Computed values

- Co1 F7 K1 Mn1 [Imma]: r2SCAN+U volume 14.3 Å³/atom
- Na1 O6 Ti2 V1 [C2/m]: r2SCAN+U calculated least direct gap 1.32 eV